DFT results

LDA gives neutral V_Ti (site 2 of 2) in tungsten titanium oxide (WTi₃O₈) (Immm, no. 71) (36-atom cell, from the pure elements) (remark: doubtful: it includes the strain energy of another functional's geometry) a defect formation enthalpy ΔHf of 4.82 eV.
PBEsol predicts that Mn substituting for Co in AuCoS2 (R-3m) (1 in 7) (remark: doubtful: the moment doesn't fit the electron count, so bands are partly filled on this k-mesh) has a total spin moment ms of the cell of 2.444 Bohr magnetons and a maximum local spin moment of 2.251 Bohr magnetons.
r2SCAN+D3(BJ) gives In substituting for W in hexagonal WC (P-6m2) (1 in 18) a D(E) averaged from about 0.4 eV below to about 0.4 eV above EF of 0.204 states/eV per atom.
SOGGA gives the (100) surface of scandium tin telluride (Sc₅SnTe₅) (C2/m, no. 12) (12.2 Å film) a vacuum work function of 3.91 eV.